Computed values

Q: What does rev-vdW-DF2 give for CH3C(O)CO on the (111) surface of copper?
A: The minimum adsorbate–surface O–Cu distance is 2.07 angstrom, the minimum adsorbate–surface C–Cu distance is 2.04 angstrom, the maximum C-H bond length within the adsorbate is 1.10 angstrom, the d(C–C) in the adsorbate is 1.49 angstrom and the maximum C-O bond length within the adsorbate is 1.28 angstrom.